- AgCuFe2Te4 [I-42m]: r2SCAN volume per atom 27.2 Å³ per atom
- Ba2CrSbO6 [Fm-3m]: r2SCAN+rVV10 volume per atom 13.0 Å³ per atom